Calculated properties

Pb3Zr2TiO9 [Cm] by r2SCAN → largest Pockels coefficient 30.2 pm/V, largest n3r 397 pm/V, largest n3r over the permittivity along the field 6.63 pm/V
Al2O3 [Pna21] by r2SCAN → largest Pockels coefficient 0.33 pm/V, largest n3r 1.71 pm/V, largest n3r over the permittivity along the field 0.15 pm/V
orthorhombic AgAlO2 by r2SCAN → largest Pockels coefficient 5.28 pm/V, largest n3r 40.6 pm/V, largest n3r over the permittivity along the field 4.45 pm/V
Ca2GeP2 [Cmc21] by r2SCAN → largest Pockels coefficient 3.36 pm/V, largest n3r 114 pm/V, largest n3r over the permittivity along the field 6.07 pm/V